Simulation summary

We ran r²SCAN+rVV10 on CPN3 [No. 5] and found that its theoretical band gap is 2.5 eV.
When Ag4O(NO3)2 [P-4n2] is calculated with HSE06, the theoretical band gap is 2.1 eV.
When aluminum nitride [No. 203] is calculated with HSE06, the theoretical band gap is 4.0 eV. As measured, AlN (P63mc) has a band gap of 6.02 eV (298 K, direct).
We ran r2SCAN on Ba3Zn3Bi4 [No. 62] and found that its theoretical band gap is 0.0 eV.